First-principles data

LaMg3Bi3 (R-3) by r2SCAN and r2SCAN+rVV10 -> static dielectric constant 20
HoMn6Sn6 (P6/mmm) by DFT (r2SCAN) -> highest mode slope 6.2 cm-1/GPa, highest mode Gruneisen parameter 1.56, least Gruneisen parameter of modes from 50 cm-1 1.1, bulk modulus 63 GPa
Sr3Cu2Sc2O5S2 (I4/mmm), electrons by r2SCAN with spin–orbit coupling -> highest power factor over relaxation time (300 K) 2.5 ×10¹⁰ W/(m K² s), highest power factor over relaxation time (600 K) 7.6 ×10¹⁰ W/(m K² s), highest power factor over relaxation time (900 K) 18 ×10¹⁰ W/(m K² s)
vacancy-ordered double perovskite Rb2TeBr6 (Fm-3m) by r2SCAN+rVV10 (remark: has imaginary modes) -> most imaginary phonon frequency -15 cm-1, highest phonon frequency 229 cm-1, highest longitudinal phonon frequency at gamma 227 cm-1
Sr2CaAl2P4 (C2/m) by DFT (r2SCAN) -> electron Frohlich coupling 0.839, electron polaron binding 29 meV, electron polaron mass 0.39 m_e, hole Frohlich coupling 1.07, hole polaron binding 37 meV, hole polaron mass 0.76 m_e
Pt5SnP (P4/mmm) by DFT (r2SCAN) -> percent change of axes for 1 percent of volume (a) 0.30, percent change of axes for 1 percent of volume (c) 0.41
SrVSi2O6 (C2/c) by r2SCAN+U -> vibrational free energy (50 K) 85 meV/atom, vibrational free energy (100 K) 84 meV/atom, vibrational free energy (200 K) 77 meV/atom, vibrational free energy (298 K) 64 meV/atom, vibrational free energy (600 K) -9 meV/atom, vibrational free energy (1000 K) -159 meV/atom
SrNiPuO6 (C2/c) by r2SCAN+U -> rms displacement at 298 K (Pu, a) 0.066 Å, rms displacement at 298 K (Pu, b) 0.064 Å, rms displacement at 298 K (Pu, c) 0.078 Å, rms displacement at 298 K (O, a) 0.097 Å, rms displacement at 298 K (O, b) 0.094 Å, rms displacement at 298 K (O, c) 0.105 Å
FePtSbO6 (P-31c) by r2SCAN+U -> rms displacement at 298 K (Fe, c) 0.065 Å, rms displacement at 298 K (Fe, perpendicular to c) 0.064 Å, rms displacement at 298 K (Pt, c) 0.054 Å, rms displacement at 298 K (Pt, perpendicular to c) 0.045 Å, rms displacement at 298 K (Sb, c) 0.060 Å, rms displacement at 298 K (Sb, perpendicular to c) 0.049 Å
NaLi2LaP2 (P-3m1), at 600 K by DFT (r2SCAN) -> median free path (heat carriers) 14 nm, median speed (heat carriers) 2.9 km/s, median lifetime (heat carriers) 4.3 ps
CaLaFeWO6 (P1) by r2SCAN+U and HSE06 -> largest shear thickness coupling k2 0.5 %, largest clamped film e31f 0.41 C/m², largest harvesting figure 0.73 GPa
boron subphosphide (R-3m), conduction-band electrons by HSE06 with spin–orbit coupling -> highest power factor over relaxation time (300 K) 11 ×10¹⁰ W/(m K² s), highest power factor over relaxation time (600 K) 29 ×10¹⁰ W/(m K² s), highest power factor over relaxation time (900 K) 55 ×10¹⁰ W/(m K² s)
barium cerate (Imma), conduction-band electrons by r2SCAN with spin–orbit coupling (remark: The electrons are so heavy that they may hop rather than move in bands, which the calculation assumes) -> Seebeck coefficient at 300 K (doping 1e+18 per cm³) -841 μV/K, Seebeck coefficient at 300 K (doping 1e+19 per cm³) -644 μV/K, Seebeck coefficient at 300 K (doping 1e+20 per cm³) -445 μV/K, Seebeck coefficient at 300 K (doping 1e+21 per cm³) -247 μV/K
ScGe2TaO8 (I-4m2) by DFT (r2SCAN) -> powder d 1.37 pm/V, largest d with pump and harmonic polarised alike 1.87 pm/V, Miller ratio 0.036 pm/V
Sn3(PO4)F3 (R3) by DFT (r2SCAN) (remark: signs depend on the cell's orientation) -> piezoelectric stress coefficient (e11) 0.10 C/m², piezoelectric stress coefficient (e14) 0.05 C/m², piezoelectric stress coefficient (e15) -0.95 C/m², piezoelectric stress coefficient (e22) 0.09 C/m², piezoelectric stress coefficient (e31) -0.22 C/m², piezoelectric stress coefficient (e33) -1.07 C/m²
SrYO(BO3) (Pnma) by DFT (r2SCAN) -> isochoric specific heat at 298 K 0.494 J/(g K)
HfMoO4 (C2/m), for T = 600 K by r2SCAN+U -> frequency below which heat is carried (50%) 88 cm-1, frequency below which heat is carried (90%) 262 cm-1
CuMg2AlSe4 (I-42m), for T = 600 K by DFT (r2SCAN) -> median free path (heat carriers) 41 nm, median speed (heat carriers) 2.2 km/s, median lifetime (heat carriers) 17 ps
Zn2SnTe4 (P-42m), holes in the valence band by HSE06 with spin–orbit coupling -> Seebeck coefficient at 600 K (doping 1e+18 per cm³) -54 μV/K, Seebeck coefficient at 600 K (doping 1e+19 per cm³) 259 μV/K, Seebeck coefficient at 600 K (doping 1e+20 per cm³) 173 μV/K, Seebeck coefficient at 600 K (doping 1e+21 per cm³) 77 μV/K
magnesium boron nitride (P4/mmm), magnesium 2p core state, reference: magnesium, in space group 194 by DFT (r2SCAN) -> binding energy from the valence band top 49.98 eV, binding energy shift 0.48 eV, initial state part of the shift -1.22 eV, screening part of the shift 1.70 eV
Ag2In2TeS3 (C2) by r2SCAN with spin–orbit coupling (remark: The undoped crystal's own electrons and holes change the coefficient by 10 μV/K or more up to 10¹⁹ per cm³ at 900 K, and the second set's often at heavier doping and lower temperature too. Those values hang on the gap, and on giving electrons and holes the same relaxation time. r2SCAN usually makes a gap too narrow. HSE06 gives these bands a gap of 1.29 eV) -> undoped Seebeck coefficient (600 K) -501 μV/K, undoped Seebeck coefficient (900 K) -354 μV/K
LaNiSi (I41md) by DFT (r2SCAN) -> plasma energy (a) 2.9 eV, plasma energy (c) 2.2 eV
Sr2ZrTiO6 (I4/m) by DFT (r2SCAN) -> nearest neighbours (Ti–O) 1.96 Å, nearest neighbours (Zr–O) 2.08 Å, nearest neighbours (Sr–O) 2.62 Å
YRh2GeSi (I4mm) by DFT (r2SCAN) -> resistivity at 300 K 23 μΩ cm